Crystal  Space group  Method  Hyperbolic spectral bandwidth Δ(ħω) [eV]  ⟨ε_2^inter⟩ (800–2500 nm)
SrAg2GaSn  I4mm  r²SCAN  0.00  18
Mg4ScNb3N8  R-3m  r²SCAN  0.28  2.7
Ba2Zn2Sn  Cmmm  r²SCAN  0.00  28
Ca3Y2ScTe6  C2/m  r2SCAN+rVV10  0.10  3.4